Computed values

Task: estimate the harmonic transition-state theory on RPBE//rev-vdW-DF2 result for the reaction Al(CH3)3* + NiCl2* → Al(CH3)3Cl* + NiCl* on Al-terminated Ni2Al3(10-11) (remark: further bonds break past the saddle).
Answer: log10 of the forward rate constant in s⁻¹ (200 °C, per site at unit coverages) 2.3, log10 of the forward rate constant in s⁻¹ (300 °C, per site at unit coverages) 3.9, log10 of the forward rate constant in s⁻¹ (400 °C, per site at unit coverages) 5.1 and log10 of the backward rate constant in s⁻¹ (300 °C, per site at unit coverages) 3.3

Task: estimate the HSE06 result for a carbon dopant on an oxygen site in o-HfO₂ in Pca2₁ (O site with Hf coordination number 4 and average bond distance 2.18 Å, supercell moment 0 μB for charge +6, 1 μB for charge +5, metastable atomic arrangement for charge +5) (remark: it has rearranged away from the named sites; one charge is never the lowest (negative U); an unsure charge correction; a lower structure may be missing).
Answer: mass-weighted displacement ΔQ between the charge states (+6/+5) 3.00 amu^½ Å and largest displacement of an atom between the charge states (+6/+5) 0.27 Å

Q: What does r2SCAN+rVV10 give for the etch step (*O)SiF2(CH3) + HCl(g) → *OH + SiClF2(CH3)(g) (HCl breaking the last Si-O back bond) on α-cristobalite SiO2(101) with 4.9 single silanols per nm² (1.63 nm² cell) (remark: this method missed its lab check on barriers)?
A: The activation barrier (from the adsorbed state) is 1.21 eV, the transition-state energy (relative to the separated reactants) is 0.85 eV, the reverse barrier (from the adsorbed products) is 0.76 eV and the overall barrier (largest rise from any state to a later one, desorption included) is 1.21 eV.

Q: What does optB88-vdW//rev-vdW-DF2 give for the reaction Ti(HN(CH3)2)(N(CH3)2)Cp(NH)* → Ti(N(CH3)2)Cp(NH)* + HN(CH3)2* on N/Ti-terminated TiN(100) (remark: the same calculation in rev-vdW-DF2 missed its lab check)?
A: The activation barrier from the adsorbed reactant is 0.28 eV.

Task: estimate the ωB97M-V//ωB97X-D3(BJ) result for the gas-phase ion-pair formation e⁻ + Zr(vinyl)(NMe2)3 → Zr(vinyl)(NMe2)2⁺ + NMe2⁻ + e⁻ (remark: not checked against measurements).
Answer: thermochemical threshold energy at 0 K 8.65 eV

Task: estimate the rev-vdW-DF2//r2SCAN+rVV10 result for the reaction Sb (adatom) + As (top layer) → Sb (top layer) + As (adatom) (an adatom's exchange into the top layer) on InAs(110) clean surface (1.57 nm² surface cell) (remark: not checked against measurements).
Answer: reaction energy 0.39 eV

Task: estimate the r2SCAN+rVV10 result for the band of the antisymmetric Al-O stretch of O bonded to three Al and Hf (mixed with the symmetric Hf-O stretch of O bonded to three Al and Hf; Al-O stretch of O bonded to three Al and Hf; the higher in wavenumber of 2 such; one mode per cell) at the reacting site before the step HfCl3* → HfCl2* + Cl* (earlier: HfCl4 dissociates at its bond to Cl) on clean alpha-Al₂O₃ (0001) (cell area 1.4 nm²) (remark: other bonds also changed, which the equation doesn't show).
Answer: mean length of the stretching bonds 1.805 Å, Cartesian force constant between the bond's two atoms (along the bond) 10.9 eV/Å² and share of the named motion in the band 47 %

Task: estimate the HSE06 on r2SCAN geometries result for a Ga atom (neighbours O at 1.89, 1.90, 1.92, 2.04 and 2.08 Å; nearest metal Ga at 2.88 Å; 5.21 Å from the defect) at an O vacancy holding one H (charge 0; as H on metal; the missing O was bonded to 1 In and 2 Ga; nearest metals Ga at 1.7 Å, In at 2.2 Å, Ga at 2.8 Å, Ga at 2.8 Å and Ga at 3.3 Å) in amorphous oxide with a metal composition of In:Ga:Zn = 1:3:2 (remark: not checked against measurements; a learned potential made the glass; this method's Ga and In couplings were 30 to 70% too small in two measured radicals; the isotropic part lacks core polarization; this form is never the stable one in HSE06).
Answer: isotropic ⁶⁹Ga hyperfine coupling 68.1 MHz, principal ⁶⁹Ga hyperfine value (smallest in size) 59.2 MHz, principal ⁶⁹Ga hyperfine value (middle in size) 60.7 MHz and principal ⁶⁹Ga hyperfine value (largest in size) 84.6 MHz

Q: What does r2SCAN molecular dynamics give for one impact of a neutral 25 eV Ar atom on mixed H/F-terminated Si(111) obtained by exchanging 7.8 H per nm² for F on the fully H-capped top Si atoms (normal incidence, impact parameter 1.72 Å to F (1.6 Å above the top) and 1.72 Å to Si (at the top), slab at 0 K, depths below the host's highest atom, negative above it) (remark: one trajectory, not a mean)?
A: The kinetic energy of the projectile (at 39.3 fs) is 5.21 eV, the kinetic energy of the projectile (at 45.3 fs) is 0.67 eV, the kinetic energy of the projectile (at 109.6 fs) is 1.34 eV, the kinetic energy of the projectile (at 157.6 fs) is 1.37 eV, the kinetic energy of the projectile (at 205.6 fs) is 1.39 eV and the kinetic energy of the projectile (at 253.6 fs) is 1.43 eV.

Task: estimate the r2SCAN+rVV10 result for polar orthorhombic (Pca21) ZrO2 with Sc on 3.12% of the cation sites and H on 1.56% of the anion sites (stress-free, one quasi-random Zr31ScO63H cell, uniform polarization reversal with the polar and spacer layers swapping roles) (remark: the band's highest image may be no saddle; another path to the same state is lower).
Answer: volume per cation site (at the transition state) 36.71 Å³ and computed band gap (at the transition state) 4.9 eV

Q: What does r2SCAN give for the bound vacancy–argon pair in Pt in Fm3̄m (Ar coordinated by 12 Pt) (remark: run without spin, though r2SCAN would give the crystal moments)?
A: The shortest Ar-Pt distance is 2.85 Å and the distance of Ar from the nearest ideal Pt site (a vacated one) is 0.00 Å.

Q: What does r2SCAN give for monoclinic P21/c HfO₂ co-doped with Ba (3.12%) and W (3.12%) on the cation sublattice (unstressed, disorder represented by a single Hf₃₀BaWO₆₄ quasirandom cell) (remark: not checked against measurements)?
A: The shortest edge of the pseudocubic cell is 5.140 Å, the middle edge of the pseudocubic cell is 5.203 Å and the longest edge of the pseudocubic cell is 5.298 Å.

Q: What does r2SCAN with semicore states give for an O atom (bonded to 1 In and 2 Ga at 1.80 to 2.20 Å) in amorphous In-Ga oxide (In:Ga = 1:2) (defect-free, quenched sample 4) (remark: such values missed their lab check; a learned potential made the glass)?
A: The quadrupole coupling C_Q of ¹⁷O is 4.89 MHz.

Task: estimate the r2SCAN+rVV10 with HSE06 band edges result for interstitial manganese in 1T-HfS₂ in P3̄m1 (remark: a lower state may be missing; less sure for a partly filled d or f shell).
Answer: transition level above valence band (+2/+1) 1.69 eV and transition level below conduction band (+2/+1) 0.17 eV

Q: What does r2SCAN+rVV10 on rescaled r2SCAN geometries give for I bound to the Si vacancy in TiSi in Pnma (I coordinated by 7 Ti and 3 Si) (remark: not checked against measurements; the lowest interstitial has a host atom off its site, which may take a high barrier to reach; in the undisturbed crystal it would dissolve less, bind to vacancies much more strongly and perhaps move faster; the small cell strains the interstitial, raising its energy)?
A: The binding energy of interstitial I to the vacancy (positive if they attract, without zero-point energy) is 6.79 eV and the binding energy of interstitial I to the vacancy (positive if they attract, with zero-point energy from r2SCAN) is 6.79 eV.

Task: estimate the r2SCAN result for interstitial H near the Ge(001)/HfO₂ interface (2.3 Å into the Ge from interface 2, the lower (001) face of Ge against HfO2, bonded to 2 Ge at charge +1, bonded to 1 Ge at charge -1, Fermi level at the VBM of Ge, against H2 molecules) (remark: one site in one model; not checked against measurements).
Answer: formation energy (charge +1) 1.24 eV and formation energy (charge 0) 1.44 eV

Q: What does PBE0-D3(BJ)/SMD//B3LYP-D4 give for the cleavage of the Si–O bond by H₃PO₄ in water for the Si(OH)₃-OSi(OH)₃ cluster model of SiO₂ (microsolvated by 4 extra waters, 1 mol/L etchant, associative route) (remark: this method missed its lab check)?
A: The Gibbs energy barrier at 25 °C (largest rise from the reactants or any minimum reached first) is 64.7 kJ/mol and the log10 of the Eyring rate per bond in s⁻¹ (25 °C, 1 mol/L of etchant) is 1.5.

Q: What does r2SCAN give for interstitial antimony diffusion in AlV₂C in P6₃/mmc?
A: The magnetic moment of Sb (in the lowest state) is 0 μB, the relaxation volume (in the lowest state) is 20.9 Å³, the shortest Sb-V distance (in the lowest state) is 2.71 Å and the shortest Sb-Al distance (in the lowest state) is 2.96 Å.

Task: estimate the LC-ωPBE-D3(BJ)/SMD//B3LYP-D4 result for the aqueous cleavage of the Si-C bond of SiF3-CH=CH2 (a cluster model of a low-k film, as made or after a plasma) by HF (microsolvated by 3 extra waters, 1 mol/L etchant, associative route) (remark: this method missed its lab check).
Answer: Gibbs energy of the reactant complex relative to the separated reactants (25 °C) 35.8 kJ/mol, Gibbs energy of the intermediate relative to the separated reactants (adduct, 25 °C) 15.1 kJ/mol, Gibbs energy of the second transition state relative to the separated reactants (Si-C breaks and 2 H transfers, 25 °C) 108.2 kJ/mol and Gibbs energy of the product complex relative to the separated reactants (25 °C) -76.1 kJ/mol

Q: What does PBEsol ΔSCF on r2SCAN+rVV10 geometries give for a C atom (in C2H6N; bonded to 3 H and N; one of 2 alike) of the adsorbed product of the step Hf(NMe2)4 → Hf(NMe2)3* + NMe2* on bare InAs (110) substrate (surface coverage 0.64 nm⁻²) (remark: not checked against measurements; the product may have lower forms)?
A: The core-level C 1s binding-energy shift (relative to C bonded to 3 H and N in gaseous Hf(NMe2)4, a mean over 8 such atoms) is -1.50 eV.

Q: What does binary-encounter-Bethe (BEB) theory on G0W0 levels//ωB97X-D3(BJ) give for gaseous NiCl2 (name: nickel dichloride) (remark: not checked against measurements)?
A: The total electron-impact ionization cross section at 100 eV is 9.37 Å², the total electron-impact ionization cross section at 200 eV is 7.85 Å², the total electron-impact ionization cross section at 500 eV is 4.94 Å² and the total electron-impact ionization cross section at 1000 eV is 3.11 Å².

Task: estimate the optB88-vdW//rev-vdW-DF2 result for CH₃CH₂I(ads) → C₂H₅(ads) + I(ads) on Ru(0001) with 1.3 nm⁻² of preadsorbed 2,4-dimethylpentadienyl (1.59 nm² cell, dmpd: 2,4-dimethylpentadienyl) (remark: the same calculation in rev-vdW-DF2 missed its lab check on clean surfaces' barriers; any barrier to entering the layer is left out; further bonds break past the saddle).
Answer: energy of the transition state relative to the gas-phase reactant -1.11 eV

Task: estimate the rev-vdW-DF2 result for Co(CO)₄(a) → Co(CO)₃(a) + CO(a) on Si-terminated CoSi₂(111) with 3.6 adsorbed CO per nm² (surface cell area 1.12 nm²) (remark: this method missed its lab check on clean surfaces' barriers; the barrier may be far too high, as the top wasn't joined to the reactant; no saddle, as the path falls straight to the products).
Answer: energy of the proposed path's top above the adsorbed reactant 0.43 eV and energy of the proposed path's top relative to the gas-phase reactant -1.30 eV

Task: estimate the r2SCAN+rVV10//rev-vdW-DF2 result for the reaction Ni(CH2CHCH2)2(g) + 2 SiH3CH3(g) → NiSi2(s) + 3 C2H4(g) + C2H2(g) + 4 H2(g) (remark: this method missed its lab check, putting depositions too far uphill).
Answer: electronic reaction energy 2.74 eV, reaction free energy with each gas at 1 bar (200 °C) -0.70 eV, reaction free energy with each gas at 1 bar (300 °C) -1.32 eV and reaction free energy with each gas at 1 bar (400 °C) -1.95 eV